Computed values

With r2SCAN, we obtain for Sr3Ga3Ge2 (Cmcm) an optical dielectric constant (real part, 633 nm) of 6.6 and an imaginary part of the dielectric constant at a wavelength of 633 nm of 18.